{"formula": "free-standing (111) slab of cubic (Fm-3m) HfO2 with 5 cation layers", "case": "H2O coverage of 2 per 44 Å² on each side", "xc": "r2SCAN+rVV10", "remark": "not checked against measurements; the film left that phase as it relaxed, and what it became depends on the search", "surface excess stress per side of the slab, parallel to the 7.13 Å cell axis (negative if compressive) [N/m]": 4.51, "half the slab's total excess 2D stress perpendicular to the 7.13 Å lattice vector (tensile positive) [N/m]": 4.58, "absolute excess shear stress per surface along the 7.13 Å lattice vector [N/m]": 0.08}